DFT results

ordered MgSn2S2.5Se0.5 (Pmm2) by BEEF-vdW -> average volume per atom 24.0 Å³/atom
ordered Ga0.5Al0.5P0.75Sb0.25 (R3m), with the lattice vectors of Ga2Al2P3As by r2SCAN -> avg. NN distance rNN 2.347 Å, average distance from the Sb site to its 4 nearest neighbors 2.519 Å
Hf6CNO (P312), uniaxial [1-100] strain of -3% by PBEsol -> DOS within ~0.2 eV of EF 0.669 states/eV per atom, energy relative to the unstrained structure 12.01 meV per atom, tension-positive uniaxial stress -8.232 GPa
Ba3SrCa4Sb4 (Amm2) by HSE06 -> ΔHf -1.08 eV/atom
Hf2WAg (P4/mmm) by r2SCAN+rVV10 -> calculated energy gap 0.00 eV
Ca2BN2H (R-3m) by PET-MAD-S 1.6 (machine-learned potential) -> lowest zone-center optical phonon frequency (negative if imaginary) 71.54 cm-1
Ir2PdGa (P4/mmm) by PBEsol+SOC -> DOS within ~0.2 eV of EF 0.749 states/eV per atom
Ba2La2O2S3 (C2/m) by PBEsol -> average high-frequency dielectric constant 5.180, mean long-wavelength refractive index 2.276
In2TlAl2Sb5 (Imm2) by r2SCAN -> calculated energy gap 0.22 eV
ordered LaCoGe0.5Si0.5 (P4mm) by LDA -> DOS within ~0.2 eV of EF 0.668 states/eV per atom, spin polarization near the Fermi level 8.94 %, maximum site-projected spin moment 0.417 μB
ordered Mg0.2Cd0.8Te (I-4m2) by PET-OMAD-S (machine-learned potential) -> average volume per atom 34.1 Å³/atom
KAlTe2 (C2), with the lattice vectors of KAlSe2 by r2SCAN -> εs 6.7
Zn3Al (P6_3/mmc) by PET-OMat-S (machine-learned potential) -> lowest zone-center optical phonon frequency (negative if imaginary) 76.11 cm-1
Ta3Nb3As3Sb2P (C2) by HISS -> average volume per atom 18.0 Å³/atom
NbSnS2Se2 (P-6m2) by LDA -> DOS within ~0.2 eV of EF 0.593 states/eV per atom
Ba3CaFe2S9 (P3m1) by PBEsol (remark: not the ground state) -> lowest zone-center optical phonon frequency (negative if imaginary) -140.0 cm-1
WTaAl2 (Cmmm), with the lattice vectors of TiTaAl2 by PBEsol -> DOS within ~0.2 eV of EF 0.605 states/eV per atom, mean magnitude of the group velocity on the Fermi surface 5.386 10⁵ m/s
ordered Rb0.5K0.5TlAg2Te2 (C2/m) by r2SCAN -> ΔHf -0.52 eV/atom
KRb3Sr4BiAs3 (I4mm) by PET-OMat-S (machine-learned potential) -> highest zone-center phonon frequency of the computed cell 154.7 cm-1, formation energy referenced to the I4mm phases of KRb3Sr4Bi4 and KRb3Sr4As4 9.624 meV per atom
Mn2CoSn (F-43m), uniaxial [111] strain of -1.2% by r2SCAN -> average volume per atom 14.8 Å³/atom
Ba4Y3BiO10 (P1) by PBEsol -> Debye temperature ΘD from the average sound velocity 224.7 K
SbGa3NAs3 (Pm) by PBEsol -> lowest zone-center optical phonon frequency (negative if imaginary) 49.13 cm-1
Pt2AgCu5 (P4/mmm) by HSE06 (remark: doubtful: it includes the strain energy of another functional's geometry) -> ΔHf -0.12 eV/atom
ScBi3Se4Te2 (Cm) by r2SCAN+rVV10 -> calculated energy gap 0.91 eV